cubic krypton (Fm-3m), at 8 GPa | r2SCAN+D3(BJ) | volume: 28.5 Å³ per atom
trigonal barium strontium titanium oxide BaSr$_{2}$Ti$_{3}$O$_{9}$ (P-3m1), +1.6% uniaxial strain along [11-20] | rigid-ion Morse (force field) | energy relative to the unstrained cell: 2.329 meV/atom | uniaxial stress, positive in tension: 3.762 GPa
VWB4 (Pmma) | HSE | formation energy: -0.41 eV per atom
Ru2Ir9Co (P4/mmm), at 4.5 GPa | GGA-PBEsol | calculated band gap: 0.00 eV